[r²SCAN with HSE06 band edges] crystalline RuZn/Al₂O₃ interface, interfacial oxygen 4.5 nm⁻² (remark: a learned potential made the glass; doubtful): p-type barrier height = 3.159 eV